{"formula": "pristine Cu(100)", "case": "reaction Ru(EtCp)2 → C14H17Ru* + H* (by C-H scission; Ru(EtCp)2 = bis(ethylcyclopentadienyl)ruthenium), in-plane cell area 1.01 nm²", "xc": "r²SCAN+rVV10", "C-H distance at the transition state (a bond that the reaction breaks) [Å]": 1.62, "lower bound on the transition state's imaginary frequency [cm-1]": 750, "zero-point correction to the transition-state energy (relative to the separated reactants) [eV]": -0.25}
{"formula": "distorted bare cubic TaN(100) surface", "case": "reaction MoO2(acac)2 → C10H13MoO6* + H* (by C-H scission, on the surface's metal atoms; MoO2(acac)2 = bis(acetylacetonato)dioxomolybdenum), in-plane cell area 1.54 nm²", "xc": "r²SCAN+rVV10", "remark": "crowded by its periodic images; its electronic state is in doubt; other bonds change too; the ideal slab's distortion is peculiar to this cell", "C-H distance at the transition state (a bond that the reaction breaks) [Å]": 1.66, "lower bound on the transition state's imaginary frequency [cm-1]": 913, "zero-point correction to the transition-state energy (relative to the separated reactants) [eV]": -0.13}
{"formula": "pristine Ru(10-10)", "case": "reaction Hf(NMe2)4 → C8H23HfN4* + H* (by C-H scission; Hf(NMe2)4 = tetrakis(dimethylamido)hafnium), in-plane cell area 0.92 nm²", "xc": "r²SCAN+rVV10", "remark": "crowded by its periodic images; its electronic state is in doubt; r2SCAN+rVV10's magnetism here may be an artefact", "C-H distance at the transition state (a bond that the reaction breaks) [Å]": 1.50, "lower bound on the transition state's imaginary frequency [cm-1]": 875, "zero-point correction to the transition-state energy (relative to the separated reactants) [eV]": -0.05}
{"formula": "(2×1) oxygen-covered Mo(110) surface (½ ML in threefold sites)", "case": "reaction RuCp2 → C10H9Ru* + H* (by C-H scission, on the surface's metal atoms; RuCp2 = bis(cyclopentadienyl)ruthenium), in-plane cell area 1.12 nm²", "xc": "r²SCAN+rVV10", "C-H distance at the transition state (a bond that the reaction breaks) [Å]": 1.52, "lower bound on the transition state's imaginary frequency [cm-1]": 1063, "zero-point correction to the transition-state energy (relative to the separated reactants) [eV]": -0.15}
{"formula": "clean (001) surface of C54-type TiSi₂", "case": "reaction Ru(EtCp)(dmpd) → C14H19Ru* + H* (by C-H scission; Ru(EtCp)(dmpd) = (2,4-dimethylpentadienyl)(ethylcyclopentadienyl)ruthenium), in-plane cell area 1.57 nm²", "xc": "r²SCAN+rVV10", "remark": "the slab has a lower form", "C-H distance at the transition state (a bond that the reaction breaks) [Å]": 1.37, "lower bound on the transition state's imaginary frequency [cm-1]": 950, "zero-point correction to the transition-state energy (relative to the separated reactants) [eV]": -0.22}
{"formula": "bare NiSi(010) slab cut from the Pnma cell with b as its shortest edge", "case": "reaction Ru(EtCp)2 → C14H17Ru* + H* (by C-H scission; Ru(EtCp)2 = bis(ethylcyclopentadienyl)ruthenium), in-plane cell area 1.13 nm²", "xc": "r²SCAN+rVV10", "remark": "crowded by its periodic images; the slab has a lower form", "C-H distance at the transition state (a bond that the reaction breaks) [Å]": 1.64, "lower bound on the transition state's imaginary frequency [cm-1]": 736}
{"formula": "pristine Pt(111)", "case": "reaction Hf(OiPr)4 → C12H27HfO4* + H* (by C-H scission; Hf(OiPr)4 = tetraisopropoxohafnium), in-plane cell area 1.67 nm²", "xc": "r²SCAN+rVV10", "remark": "its electronic state is in doubt", "C-H distance at the transition state (a bond that the reaction breaks) [Å]": 1.41, "lower bound on the transition state's imaginary frequency [cm-1]": 247, "zero-point correction to the transition-state energy (relative to the separated reactants) [eV]": -0.21}